Computed values

crystal	symmetry	case	functional	remark	result	experiment
MgCdZnO3	P3m1	P substituting for O (next to 3 Cd and 1 Mg), 1 in 18	DFT (LDA)	-	calculated ε(lowest unoccupied) − ε(highest occupied) 0.000 eV	-
defect chalcopyrite ZnGa2S4	-	neutral S self-interstitial (S_i), 35 atoms per supercell	DFT (r2SCAN)	-	largest host-atom relaxation distance 1.156 Å	-
IrO2	P42/mnm	(001) surface, 8.0 Å film	PET-OMat-S (machine-learned potential)	-	surface energy 2.29 J m-2	-
WZ AlAs	-	Te incorporated on the As sublattice (Te_As), 1/18 substitution	DFT-PBEsol	doubtful	substitutional energy 1.16 eV	-
zinc selenide ZnSe	-	(110) surface slab, about 12 Å thick, with sulfur in place of the outermost selenium	HSE06@PBE	-	calculated bandgap 2.71 eV	-
tantalum tungsten titanium nitride TaWTiN3	P3, no. 143	neutral W antisite on the Ta site (W_Ta), 36-atom cell, chemical potentials of the pure elements	PET-MAD-S 1.6 (machine-learned potential)	-	E_form 1.63 eV	-
zinc indium aluminum oxide Zn2InAl3O8	P1, no. 1	N incorporated on the O sublattice (N_O) (site 1 of 8), 1/16 substitution	SevenNet-0 (machine-learned potential)	-	substitutional energy 4.49 eV	-
indium vanadium selenide InVSe4	Pmn2_1, no. 31	2D sheet, number of layers: 2	DFT (LDA)	doubtful	work function 5.65 eV	-
zinc-blende GaP	F-43m	-	DFT-PBE	-	heat of formation -0.41 eV atom⁻¹	formation enthalpy -102 kJ/mol, or -0.529 eV/atom (cubic)
hafnium nickel arsenide HfNi4As2	P4_2/mnm, no. 136	neutral Ni antisite on the Hf site (Ni_Hf), 28-atom cell, chemical potentials of the pure elements	DFT (r2SCAN)	-	E_form 2.49 eV	-
tantalum niobium oxide TaNbO5	Pmc2_1, no. 26	-	DFT-PBEsol	-	cell length a 3.557 Å; b 11.98 Å; length of lattice vector c 5.677 Å	-
scandium indium aluminum oxide ScInAl2O6	R3, no. 146	Sn incorporated on the Al sublattice (Sn_Al) (site 1 of 2), 1/8 substitution	MACE-MPA-0 (machine-learned potential)	-	substitutional energy 4.56 eV	-
Cd5HgS6	Cm	-	DFT (r2SCAN)	-	mean atomic volume 25.6 Å³/atom	-
OsRuAl4	C2/m	-	PET-MAD-S 1.6+D3(BJ) (machine-learned potential)	without LO-TO splitting	maximum zone-center phonon frequency (no LO-TO splitting) 465 cm^-1	-
Mg2ZnO3	Immm	(010) surface, 4.3 Å film	PBE+D4	-	VBM depth below vacuum 5.06 eV	-
CaF2-type CoSi2 (1 1 0)	-	5.6-Å-thick slab	DFT-PBEsol	-	electronic density of states near the Fermi level (within about 0.2 eV) 0.480 states/eV per atom	-
ordered Cd0.5Hg0.5Te (11-20)	P3m1, no. 156	9.2-Å-thick slab	hybrid DFT (HSE06)	-	calculated bandgap 1.82 eV	-
barium antimonide Ba2Sb	I4/mmm, no. 139	(1 0 0) face, 5.3-Å-thick slab	PET-OMAD-S (machine-learned potential)	-	surface energy 0.19 J m-2	-
Zn3CdSe4O12	P-1, no. 2	-	DFT (r2SCAN)	doubtful: it includes the strain energy of another functional's geometry	ΔE_mix vs. Pnma CdSeO3 and Pnma ZnSeO3 4.858 meV/atom	-
ordered Si2.5Ge0.5N4	Pm, no. 6	neutral N vacancy (V_N) (site 8 of 8), 28 atoms per supercell	DFT-PBE	doubtful	net μ_spin per cell 0.499 Bohr magnetons; largest on-site spin moment 0.107 Bohr magnetons	-
Al4PSb2As	Cm, no. 8	-	PET-MAD-S 1.6 (machine-learned potential)	-	longitudinal sound velocity vl (polycrystalline) 5.347 km s⁻¹; transverse sound velocity vt of the polycrystalline aggregate 3.053 km s⁻¹; Debye temperature (elastic) 343.8 K	-
iron molybdenum silicide FeMoSi2	P2_1, no. 4	(0 0 1) face, 4.7-Å-thick slab	DFT-PBEsol	-	surface energy 2.64 J m-2	-
SiC (10-10)	P6_3/mmc, no. 194	12.4-Å-thick slab	WC	-	electronic density of states near the Fermi level (within about 0.2 eV) 0.351 states/eV per atom	-
Al3PAs2	Imm2	neutral As-on-P antisite, 30-atom cell	DFT-PBE	-	average outward relaxation of the first-neighbor shell around the defect 0.066 Å; largest host-atom relaxation distance 0.069 Å	-